Computed values

When VMo2TaSe8 (space group P3m1) (+1.5% uniaxial strain along [11-20]) is calculated with SCAN, the electronic density of states near the Fermi level (within about 0.4 eV) is 0.195 states/eV per atom, the spin polarization around the Fermi energy is -5.68 % and the maximum site-projected spin moment is 1.176 μB.
When trigonal S2 Sn3 Te4 (space group P3m1) is calculated with rev-vdW-DF2, the atomic volume is 29 Å^3/atom.
We ran AM05 on cubic H1 Na1 (space group Fm-3m) and found that its G$_{VRH}$ is 19.15 GPa, its isotropic Young's modulus in the Voigt–Reuss–Hill (VRH) scheme is 44.45 GPa, its elastic stiffness c11 is 41.96 GPa, its elastic stiffness c12 is 11.77 GPa and its elastic stiffness c44 is 22.45 GPa.
When hexagonal C2 Ga1 Mo4 P1 (space group P-6m2) is calculated with PET-OMat-S (machine-learned potential), the elastic stiffness c44 is 118.7 GPa, the Poisson's ratio ν$_H$ in the Hill approximation is 0.293, the speed of sound (longitudinal, polycrystalline) is 6.184 km s⁻¹, the isotropic aggregate V$_S$ is 3.347 km s⁻¹ and the elastic Debye temperature θ$_D$ is 471.7 K.
We ran HSEsol on CaPb4S5 (space group I4/m) and found that its calculated E$_{gap}$ is 1.5 eV.
We ran hybrid DFT (HSE06) on rhombohedral Pb2 S3 Se1 Sn2 (space group R-3m) and found that its calculated smallest direct gap is 0.244 eV.
We ran optB88-vdW on monoclinic Ba1 Nb4 O12 Sr1 (space group P2/m) (remark: doubtful: it includes the strain energy of another functional's geometry) and found that its ΔE$_f$ is -3.2 eV/atom.
When monoclinic Ni3 Pd1 Pt2 (space group P2/m) (lattice fixed to that of Co$_2$PdNi$_3$) is calculated with OFR2, the magnetic moment per atom is 0.4 μB/atom.